{"formula": "alpha-Al2O3", "sg": "R-3c", "case": "C on Al's site next to Zn on Al's site, charge +2, C1 symmetry", "xc": "DFT (r2SCAN)", "mean separation of the defect's carbon atom from 3 neighbouring oxygen atoms [Å]": 1.296, "total spin moment m_spin [μB]": 2}